First-principles data

Q: What does r²SCAN give for a Zn atom (neighbours O at 1.88, 1.95 and 1.97 Å; nearest metal Ga at 2.98 Å; 1.95 Å from the defect) at an O vacancy (charge +1; the missing O was bonded to 2 In and 1 Zn; nearest metals Zn at 1.9 Å, In at 2.2 Å, In at 2.5 Å, Zn at 2.8 Å and Zn at 3.1 Å) in amorphous phase of InGaZnO4 (270 K/ps quench) (remark: not checked against measurements; a learned potential made the glass; the isotropic part lacks core polarization; this form is never the stable one in HSE06)?
A: The isotropic ⁶⁷Zn hyperfine coupling is 122 MHz, the principal ⁶⁷Zn hyperfine value (smallest in size) is 115 MHz, the principal ⁶⁷Zn hyperfine value (middle in size) is 116 MHz and the principal ⁶⁷Zn hyperfine value (largest in size) is 135 MHz.